{"compound": "monoclinic V₅Ni", "space_group": "C2/m, no. 12", "method": "r²SCAN", "lattice parameter a [angstrom]": 4.227, "lattice parameter b [angstrom]": 12.08, "unit-cell parameter c [angstrom]": 2.980}
{"compound": "monoclinic MgCd₂Hg₂Te₅", "space_group": "Cm, no. 8", "system": "Hgᵢ⁰ center, 30-atom supercell, referenced to the pure elements", "method": "r²SCAN+SOC", "remark": "doubtful: it includes the strain energy of another functional's geometry", "energy of formation [eV]": 1.24}
{"compound": "orthorhombic PdNi₅Te₄Se₄", "space_group": "Imm2, no. 44", "method": "MACE-MPA-0 (machine-learned potential)", "incompressibility [GPa]": 82}
{"compound": "cubic TaWCr₄", "space_group": "F4̄3m, no. 216", "system": "Vac_Cr⁰ center, 24-atom simulation cell", "method": "HISS", "density of states N(E) averaged over approximately EF ± 0.4 eV [states/eV per atom]": 0.556}
{"compound": "orthorhombic KCuS", "space_group": "Pnma, no. 62", "system": "Ni_Cu center, on 1 of 8 sublattice sites", "method": "GGA-PBEsol", "net spin magnetisation per cell [Bohr magnetons]": 1, "largest on-site spin moment [Bohr magnetons]": 0.671}
{"compound": "monoclinic Mn₂VS₄", "space_group": "C2/m, no. 12", "system": "(110) surface, 9.2 Å thin film", "method": "HSE", "E_vac − EF [eV]": 5.62}
{"compound": "monoclinic Zn₂CdHg₂Se₂Te₃", "space_group": "Cm, no. 8", "method": "HSE", "volume per atom [Å3/atom]": 30.3}
{"compound": "tetragonal La₄AgIn", "space_group": "P4/mmm, no. 123", "system": "(110) surface, 11.1 Å thin film", "method": "r²SCAN", "E_vac − EF [eV]": 3.06}